formula; space group; system; method; remark; result
bare rutile TiO2(110); -; top Ti atom (originally bonded to 5 O) carrying 1 SCH3 (the surface has 1 H on its O atoms), 1.15 nm² cell; r2SCAN+rVV10; sensitive to the slab's thickness; "Ti Bader charge 2.25 e; sum of the Bader charges of the ligands -0.38 e; outward movement of the Ti atom 0.39 Å; shortest titanium–surface bond length 1.95 Å; number of surface bonds retained by the Ti atom 5"
beta-Ga2O3; C2/m, monoclinic; Al_Ga–Li_Ga, charge +1, spin 3/2, on the Ga site with 4 O at a mean 1.84 Å and the Ga site with 6 O at a mean 2.00 Å, about C1 symmetry, nucleus: Li with 4 O at 1.82 to 1.94 Å, part of the defect, 1.94 Å from the atom with the most spin; DD-PBE0 on HSE06 geometries; the ground state is unsure; "⁷Li Fermi contact coupling A_iso -3.31 MHz; lithium-7 axial hyperfine parameter (A∥ − a_iso)/2 -0.62 MHz; ⁷Li quadrupolar coupling constant C_Q 0.18 MHz; local spin population from Voronoi analysis -0.008 electrons"
Ru(10-10) + 1.1 O nm⁻² (terrace); -; etch step *RuO3 + *O → RuO4(g) (the Ru is an adatom, and takes O from the terrace), 0.92 nm² supercell; transition-state theory on rev-vdW-DF2//r2SCAN+rVV10; "not checked against measurements; a higher saddle may lie on the way; its electronic state is in doubt; r2SCAN+rVV10's magnetism here may be an artefact; the products lie above the transition state; the saddle may be that of another motion"; "log10 of the rate constant of the barrier-crossing step at 25 °C, with k in s⁻¹ 1.7; log10 of the rate constant of the barrier-crossing step at 250 °C, with k in s⁻¹ 6.5; log10 of the rate constant of the barrier-crossing step at 600 °C, with k in s⁻¹ 9.0"
the reaction IrH(PF3)4* → IrH(PF3)3* + PF3* on Si-terminated IrSi(011) (axes b < a < c); -; -; RPBE//rev-vdW-DF2; the reactant is unbound in this method, so this means little; forward activation barrier from the adsorbed reactant 0.43 eV
In-Ga-Zn oxide (amorphous, 3:2:1 metal atomic ratio); -; "O atom (neighbours Ga at 1.90 Å (which has 5 O), Zn at 1.93 Å (4 O), Zn at 1.97 Å (5 O), In at 2.64 Å (5 O); 2.66 Å from the defect) at an O vacancy (charge +2; the missing O was bonded to 2 In, 1 Ga and 1 Zn; nearest metals In at 2.4 Å, In at 2.5 Å, Ga at 2.6 Å, Zn at 2.9 Å and Zn at 3.0 Å)"; LAK with a full core hole on r2SCAN geometries; "such values missed their lab check; a learned potential made the glass"; "defect-induced shift of the same atom's O K-edge onset -0.55 eV; O K-edge XAS centroid shift vs. the same atom in the defect-free structure -0.06 eV"
monoclinic InGaZnO4 (indium gallium zinc oxide); P2/m, monoclinic; Al_Zn–V_Ga, ordered-cation model, N↑ − N↓ equivalent to 1 μB at q = +1 and 0 μB at q = 0; HSE; one charge is never the lowest (negative U); "ΔQ in the one-dimensional configuration coordinate diagram (+1/0) 3.82 amu^½ Å; largest shift in atomic position between the relaxed +1 and 0 charge states 0.31 Å"
cubic WN (tungsten nitride); Pm-3m, cubic; Zr_i center; r²SCAN; not checked against measurements; dissolution energy of Zr, referenced to bulk Zr -1.02 eV
cubic HfN (hafnium nitride); Fm-3m, cubic; freestanding 0.23-nm-thick (100)-oriented thin film, 1-atom-thick layer; PBEsol on rescaled r2SCAN geometries; functionals differ widely on its moments; electronic density of states at the Fermi energy, N(E_F) 0.789 states/(eV atom)
m-HfO2 (101) slab in vacuum (P21/c, 8 cation layers); -; H2O adsorbed on both faces, 3 per 41 Å² on each; r2SCAN on r2SCAN+rVV10 geometries; the same calculation in r2SCAN+rVV10 missed its lab check; "surface energy per unit area (mean of both faces, relative to the crystal and free H2O at 0 K) -0.01 J/m²; reaction energy per H2O taken up by the bare film (negative if exothermic) -1.595 eV"
cubic intermetallic Mo3Al; Pm-3n, cubic; V_Al–B complex, B–Mo coordination number 12, E_f(V_Al) included, reference states: rhombohedral α-B and elemental Al; r²SCAN; not checked against measurements; E_sol (no ZPE) 1.87 eV
amorphous Ga-Zn-O with Ga:Zn = 1:2; -; "O atom (bonded to 2 Ga and 1 Zn; 3.42 Å from the defect) at an O vacancy (charge +2; the missing O was bonded to 3 Zn; nearest metals Zn at 1.8 Å, Zn at 1.9 Å, Ga at 3.0 Å, Ga at 3.1 Å and Ga at 3.2 Å)"; r²SCAN; "not checked against measurements; a learned potential made the glass; includes a lasting rearrangement of the glass; without the cell's charged background, about 0.2 eV higher per unit of positive charge; with the core hole its sign may differ"; "O 1s BE shift (initial state only) vs. mean O BE of the defect-free film 0.12 eV; defect-induced initial-state shift in the O 1s binding energy of the same atom -0.16 eV"
β-phase ZrF4(-111); -; ligand transfer F* + GaCl3 → Cl* + GaFCl2, which hands Cl to a top Zr atom (originally bonded to 6 F), 1.80 nm² supercell; transition-state theory on HSE06-D3(BJ)//r2SCAN+rVV10; "r2SCAN+rVV10 missed its lab check on barriers; a higher saddle may lie on the way; a lower path may exist; the barrier may be largely the molecule's release from another site; the products lie above the transition state"; "log10 of the pseudo-first-order rate constant in s⁻¹ per free site, from the gas at 1 Torr and 250 °C 3.0; log10 of the pseudo-first-order rate constant in s⁻¹ per free site, from the gas at 1 Torr and 350 °C 2.5; log10 of the first-order rate constant in s⁻¹ for reaction of the adsorbed reactant at 150 °C 3.5; log10 of the first-order rate constant in s⁻¹ for reaction of the adsorbed reactant at 250 °C 5.2; log10 of the first-order rate constant in s⁻¹ for reaction of the adsorbed reactant at 350 °C 6.3"
hydroxylated (0001) surface of α-Al2O3 with a bridging OH density of 15.3 nm⁻²; -; reaction O-H* + Ga2Cl6 → O-Ga2Cl5* + HCl (first ligand exchange), 1.37 nm² supercell; transition-state theory on RPBE//r2SCAN+rVV10; "r2SCAN+rVV10 missed its lab check on barriers; a barrierless path may exist; a higher saddle may lie on the way"; "log₁₀ of the first-order rate constant for reaction from the adsorbed state, in s⁻¹, at 100 °C -0.2; log₁₀ of the first-order rate constant for reaction from the adsorbed state, in s⁻¹, at 200 °C 2.7; log₁₀ of the first-order rate constant for reaction from the adsorbed state, in s⁻¹, at 300 °C 4.5; log₁₀ of the first-order rate constant for reaction from the adsorbed state, in s⁻¹, at 400 °C 5.8"
monoclinic ScAl7N8 (scandium aluminum nitride); Cm, monoclinic; Cd_Al center, ordered alloy, Wyckoff position 2a, coordinated by 4 N at an average distance of 1.91 Å; DD-RSH-CAM; "a further charge may be stable; this method missed its lab check"; "q_max (stable charge states) 0.00 e; lowest value of q among the stable charge states -1 e"
wurtzite AlN; -; C_i center, q = +1, point group Cs; HSE06 at r2SCAN's lattice; -; bond length r(C–N) in the defect centre 1.232 Å
the aqueous oxidation of the Si-Si bond of Si(SiH3)3-SiH3 (a cluster model of silicon) by ClO⁻; -; 3 further explicit waters, etchant at 1 mol/L, multistep oxidation; ωB97M-V/SMD//B3LYP-D4; "this method missed its lab check; the change with temperature is unreliable; only the oxidant's O transfer was searched, and its Cl transfer may be much faster"; "ΔG‡ at 80 °C (maximum rise in G from the reactants or any prior minimum) 64.6 kJ/mol; log10 of the pseudo-first-order Eyring rate constant per bond in s⁻¹ at 80 °C and 1 mol/L etchant 3.3"
In-Ga-Zn oxide (amorphous, 4:1:1 metal atomic ratio); -; "In atom (bonded to 6 O; to 5 O without the defect; 3.90 Å from the defect) at an O vacancy with one H 2.5 Å away (charge -1; as H on metal; the missing O was bonded to 4 In; the metals nearest to the vacant site are In at 1.9 Å, In at 2.0 Å, In at 2.0 Å, In at 2.4 Å and In at 3.7 Å)"; r²SCAN; "not checked against measurements; a learned potential made the glass; the structure isn't a minimum in HSE06; it may ionize in a larger cell; metals trap two of the electrons, and in HSE06 such forms are almost never as stable as charge +1; includes a lasting rearrangement of the glass; without the cell's charged background, about 0.2 eV higher per unit of positive charge; with the core hole its sign may differ"; "In 1s BE shift (initial state only) vs. mean In BE of the defect-free film -0.09 eV; defect-induced initial-state shift in the In 1s binding energy of the same atom -0.22 eV"
clean Ni(111) slab; -; etch step SF6(g) → 3 F (each on 1 Ni) + SF3 (near the surface, with no covalent bond to it), where the SF3 is held as a cation (SF6 breaking its S-F bond), 0.83 nm² supercell; RPBE//r2SCAN+rVV10; not checked against measurements; "adsorption energy of the reactant in the initial state, negative when bound 0.20 eV; reaction energy from the separated reactants to the product -1.13 eV"
(2×2)-O/Ir(111), 0.25 ML in fcc hollow sites; -; band of the symmetric C-H stretch of CH3 bonded to Pt (3 modes per cell) at the reacting site after the step Pt(MeCp)Me3 → C9H15Pt* + H* (Pt(MeCp)Me3 dissociates at a C-H bond of the ring's methyl), 1.0 nm² surface cell; GGA-PBEsol; "not checked against measurements; the product may have lower forms"; out-of-plane IR intensity per cell 27 km/mol
In-Ga-Zn oxide (amorphous, 1:1:4 metal atomic ratio); -; "Zn atom (bonded to 5 O; 3.45 Å from the defect) at interstitial H (charge -1; as H on metal; nearest metals Zn at 1.7 Å, In at 2.0 Å, Zn at 2.8 Å, In at 3.3 Å and Zn at 3.4 Å)"; LAK on r2SCAN geometries; "such values missed their lab check; a learned potential made the glass; usually not the lowest form at this charge"; nuclear quadrupole coupling constant C_Q of ⁶⁷Zn -18.6 MHz
h-BN-like ZnS with 8.33% Cd substitution on the cation sublattice, layers constrained to be planar; -; 0 GPa, Zn44Cd4S48 quasirandom supercell, single configuration; r2SCAN+rVV10; -; "mean Zn charge state from Bader partitioning, positive for electron loss 1.00 e; mean Cd charge state from Bader partitioning, positive for electron loss 0.98 e; mean S charge state from Bader partitioning, positive for electron loss -1.00 e"
orthorhombic TiSi (titanium silicide); Pnma, orthorhombic; V_Ti–Ar complex, 7 Si and 4 Ti around the argon atom; r²SCAN; -; "lowest of the three local vibrational mode energies of Ar (host atoms fixed) 22 meV; Ar vibrational energy ħω (middle of three modes, frozen host lattice) 22 meV; vibrational quantum hν of Ar in a rigid host (stiffest of three modes) 36 meV"
4H-SiC; P63mc; Cd on Si's site, 4H polytype, charge 0, spin 1, on the hexagonal site of Si, about Cs symmetry, nucleus: Si with 4 C at 1.84 to 1.89 Å, 1.84 Å from the atom with the most spin, mean of 2 alike; HSE; -; "local spin population from Voronoi analysis 0.004 electrons; s contribution to the site's PAW-sphere spin magnetisation -0.002 electrons; atomic p spin population ρ_p (PAW sphere) -0.005 electrons; d contribution to the site's PAW-sphere spin magnetisation 0.007 electrons"
a shorted capacitor of polar (Pca21) Hf0.5Zr0.5O2 (111) between Ru(0001) electrodes; -; 6 cation planes thick, ordered alloy, hcp Ru strained to fit the film, abrupt single-domain model, polarization counted from cubic fluorite, with Mo in place of the metal of the electrode's first plane at its top interface, polarized away from the top interface; RPBE on r2SCAN+rVV10 geometries; the same calculation in HSE06 missed its lab check; "electron barrier height for polarization directed away from the interface 1.03 eV; electron SBH at the interface on the head side of the polarization vector 1.83 eV; E_F − E_V at the interface that the polarisation points away from 3.12 eV; Φ_p (P pointing toward the interface) 2.31 eV"